At the r²SCAN level, Hg4CdS2Se3(100) (I-4m2, #119) (4.3 Å slab) shows a surface energy of 0.20 J m⁻². According to PBEsol, a neutral vacancy on the sulfur sublattice (V_S) (next to 1 Cd and 3 Zn) in Zn3Cd2S2Te3 (R3m, #160) (supercell size: 30 atoms, reference: pure elements) has a formation energy E_f of 2.50 eV. According to LDA, Sn2Cu2La3(100) (Immm, #71) (10.9 Å slab) has a magnetic moment per atom of 0.00 μB per atom. According to TM, Pt substituting for Nb in Nb3S4 (P63/m) (1 in 12) (remark: doubtful: it includes the strain energy of another functional's geometry) has a substitution energy of 3.08 eV. At the PBEsol level, GaPt3Fe (C2/c, #15) shows a magnetic moment per atom of 0.71 μB per atom. At the AM05 level, Bi2Rb2O5 (P1, #1) (remark: doubtful: the cells may differ in a second way, such as a distortion that only some of them made, so their differences needn't come from the stated change) shows a computed bandgap energy of 1.57 eV. According to MACE-MPA-0 (machine-learned potential), Zn2CuTa (P4/mmm, #123) has a Hill-averaged shear modulus GH of 59.29 GPa, a VRH Young's modulus of 156.0 GPa, a second-order elastic constant C11 of 226.8 GPa, a second-order elastic constant C12 of 117.0 GPa, a second-order elastic constant C13 of 120.1 GPa and a second-order elastic constant C33 of 143.8 GPa. At the r²SCAN level, Cs2CuAgCrTe4 (Cm) shows a formation energy of -0.62 eV per atom.